DFT results

| formula | symmetry | system | functional | remark | highest-frequency Γ mode without LO–TO splitting [cm^-1] |
|---|---|---|---|---|---|
| FeIrCu2 | P4mm | - | HSE06 | not the ground state; without LO-TO splitting | 249 |
| gamma-CuTi-type AgTi | - | +2.4% uniaxial strain along [110] | HSE06 | without LO-TO splitting | 316 |
| InCu2 | Cmcm | at 2 GPa | PBEsol | without LO-TO splitting | 225 |
| PtNb | Amm2 | - | PBEsol | without LO-TO splitting | 223 |
| LaPtGa3 | I4mm | - | PBEsol | without LO-TO splitting | 224 |
| NiPtCoMn | Pmmm | -0.75% biaxial strain in the (001) plane | r²SCAN | without LO-TO splitting | 273 |
| ZnCdAu2 | P4/mmm | - | PBEsol | without LO-TO splitting | 159 |
| Ba2SeH2 | P-3m1 | - | HSE06 | without LO-TO splitting | 751 |